h-BN-like GaN with 8.33% Y substitution on the cation sublattice, layers constrained to be planar, on a wurtzite-phase (0001) template at -1% epitaxial strain, single quasirandom Ga$_{44}$Y$_4$N$_{48}$ supercell; HSE06 on r²SCAN+rVV10 geometries (remark: not checked against measurements); highest filled level relative to the wurtzite film's (aligned at the anions): 0.14 eV; lowest empty level relative to the wurtzite film's (aligned at the anions): 0.01 eV